Calculated properties

Formula & System & Method & Remark & Result \\
\hline
AlF3/α-AlF3(01-12) with one AlF3 unit added & added Al atom (originally bonded to 5 F) carrying 2 py (py = pyridine), 1.92 nm² slab cell & r²SCAN+rVV10 & a state may be metastable; crowded by its periodic images & Bader charge q of the aluminum atom 2.60 e; total ligand charge from Bader analysis 0.17 e; outward displacement of the Al atom 0.76 angstrom; shortest surface bond of the Al atom 1.77 angstrom; residual coordination number of the Al atom to the surface 2 \\
amorphous AlOF & top Al atom (originally bonded to 4 F and 2 O) carrying 1 I (the surface has 1 F fewer), surface: rebuilt, cell area: 1.39 nm² & r²SCAN+rVV10 & one site of one small amorphous model & Bader charge q of the aluminum atom 2.57 e; outward displacement of the Al atom 0.02 angstrom; shortest surface bond of the Al atom 1.81 angstrom; residual coordination number of the Al atom to the surface 5 \\
fluorinated α-Al2O3(0001), with 10.2 F per nm² & top Al atom (originally bonded to 3 F and 3 O) carrying 1 Me2amd (the surface has 1 F fewer; Me2amd = N,N'-dimethylacetamidinate), in a rebuilt form of the surface, 1.37 nm² cell & r²SCAN+rVV10 & the starting site has a lower form; the surface has many rebuilt forms, and lower ones may exist & Bader charge q of the aluminum atom 2.60 e; total ligand charge from Bader analysis -0.75 e; outward displacement of the Al atom 0.02 angstrom; shortest surface bond of the Al atom 1.90 angstrom; residual coordination number of the Al atom to the surface 4 \\
Al substituting for N in a TiN(111)/monoclinic HfO2(001)/TiN(111) stack & outermost electrode layer at interface 1, site coordinated by 6 Ti, 6.3×10¹³ cm⁻² & PBEsol & one site in one model; the defect moves or rebonds away from this site & charge state of the Al atom by Bader charge partitioning 0.68 e \\
zircon-type hafnium silicate & aluminum dopant on a hafnium site (Al(Hf)) & r2SCAN & - & Q_Bader(Al), q = +1 2.62 e; Q_Bader(Al), q = -1 2.62 e \\
2H-molybdenum diselenide & interstitial aluminum (Al(i)) & r²SCAN+rVV10 & - & Q_Bader(Al), q = +2 2.05 e; Q_Bader(Al), q = +1 1.87 e \\
Al on Mo's site in a stack of monoclinic HfO2(010) between Mo(110) electrodes & in the interfacial atomic layer of the electrode at interface 1, 10 Mo and 1 O nearest neighbours, areal density 9.4×10¹³ cm⁻² & PBEsol & one site in one model & charge state of the Al atom by Bader charge partitioning 1.11 e \\
AlN(0001), with three F for every four top Al atoms & top Al atom (originally bonded to 3 N and 3 F) carrying 3 Cl (the surface has 3 F fewer), 1.33 nm² slab cell & r²SCAN+rVV10 & the polar slab has an unscreened field & Bader charge q of the aluminum atom 2.50 e; total ligand charge from Bader analysis -2.50 e; outward displacement of the Al atom -0.08 angstrom; shortest surface bond of the Al atom 1.90 angstrom; residual coordination number of the Al atom to the surface 3 \\
Al substituting for N in a TiN(001)/monoclinic ZrO2(010)/TiN(001) stack & 2.4 Å from the electrode's outer plane at interface 1, at a site bonded to 5 Ti, 9.2×10¹³ per cm² & PBEsol & one site in one model; the defect moves or rebonds away from this site; includes another atom's leaving its site & charge state of the Al atom by Bader charge partitioning 2.47 e \\